[DFT-r2SCAN] C3 N4 Zr8 in C2/m: V/N = 13.3 A^3/atom
[DFT-r2SCAN] Fe3 Sc1 Ti2 in P4/mmm: V/N = 14.7 A^3/atom
[DFT-r2SCAN] SrCu3 in P63/mmc: V/N = 19.7 A^3/atom
[DFT-r2SCAN] Al3 W1 Zr2 in R-3m: V/N = 17.9 A^3/atom